Calculated properties

r2SCAN+rVV10 predicts that HgCd3S4 (Pm-3m, cubic) has a compression modulus of 86 GPa.
G0W0 with the Bethe-Salpeter equation (from r2SCAN) gives SrCdHf2O6 (Cmcm, orthorhombic) a computed optical gap E_opt from G_0W_0 plus the Bethe-Salpeter equation of 4.81 eV, an energy of the lowest-lying direct excitonic state at the G₀W₀+BSE level of 4.81 eV and a computed binding energy of the exciton associated with the optical gap of 0.30 eV.
r2SCAN+U gives CuFe3O6 (Ia-3) an atomic volume of 10.3 Å^3/atom.
r²SCAN gives Ta4Si (Fmmm, orthorhombic) a ΔEf of -0.26 eV per atom.
r2SCAN+U predicts that the (021) surface of LaMnThOsO7 (Imm2) (remark: may be polar) has a surface energy γ of 1.13 J m-2.
PBEsol+DMFT at 600 K with a fixed double counting predicts that Ti3Cr2Ga3O (P63/mcm) (double counting: fixed, bands: pbesol, kelvin: 600) has a proportion of states on the magnetic ions at the poorer edge of the DMFT band gap, defined as 0 if the gap is absent or set by a broad band of 0.00 %.
r2SCAN+rVV10 predicts that BiScSe3 (Pnma, orthorhombic) has a ρ of 6.14 g/cm^3, a formation energy ΔEcp relative to the most competing phases of 61 meV atom⁻¹ and a cohesive energy (E_coh) of 4.12 eV per atom.
r²SCAN predicts that Cu2Mg2ZnO5 (C2/m, monoclinic) has an angular deviation δθ from collinearity for the nearest twisted spin pair in the magnetic spiral of 65 degrees.
r2SCAN+U gives the h-FeScO3 (11-20) surface a VBM depth below vacuum of 5.84 eV.
GW (G₀W₀@r2SCAN) predicts that Ba6In4NOF25 (Pm, monoclinic) (start: r²SCAN) has a computed band gap of 4.99 eV.
r2SCAN+rVV10 predicts that Sc2S5 (C2/c, monoclinic) has a net spin moment of 0.00 μB per atom.
r²SCAN predicts that BaSn2AsN (Pc) has a ρ of 5.31 g/cm^3, a formation energy ΔEcp relative to the most competing phases of 141 meV atom⁻¹ and a cohesive energy (E_coh) of 3.67 eV per atom.